Computed values

According to DD-PBE0 on HSE06 geometries, substitutional Al on the Ga site adjacent to substitutional Mg on the Ga site in wurtzite gallium mononitride (P63mc) (charge 0, spin 1/2, about C1 symmetry, nucleus: Ga with 4 N at 1.90 to 1.96 Å, 1.9 Å from the atom with the most spin) (remark: may not be the lowest state of this charge; not fully relaxed; the cell is far too small for this state; the isotropic part lacks core polarization) has an A_iso(⁶⁹Ga) of -31.6 MHz and a b(⁶⁹Ga) (axial hf term, A∥ = a + 2b) of 1.04 MHz.
At the r²SCAN on HSE06 geometries level, substitutional Li on the Ga site adjacent to substitutional Li on the Ga site in β-gallium sesquioxide (C2/m) (charge -1, spin 1/2, on the Ga site with 4 O at a mean 1.84 Å and the Ga site with 4 O at a mean 1.84 Å, about C2 symmetry, nucleus: Ga with 6 O at 1.94 to 2.10 Å, 1.94 Å from the atom with the most spin, mean of 2 alike) (remark: the isotropic part lacks core polarization; in a test radical the isotropic part was over 25% off the all-electron value) shows an A_iso(⁶⁹Ga) of -51.6 MHz and a b(⁶⁹Ga) (axial hf term, A∥ = a + 2b) of 0.54 MHz.